Calculated properties

When Si on O's site in rhombohedral LaAlO3 (space group R-3c) is calculated with DFT-r2SCAN, the Bader charge of the Si atom (defect charge +6) is 3.28 e, the Bader charge of the Si atom (defect charge +4) is 1.75 e, the Bader charge of the Si atom (defect charge +3) is 1.05 e, the Bader charge of the Si atom (defect charge +2) is 0.59 e, the Bader charge of the Si atom (defect charge 0) is -0.80 e and the Bader charge of the Si atom (defect charge -1) is -1.47 e.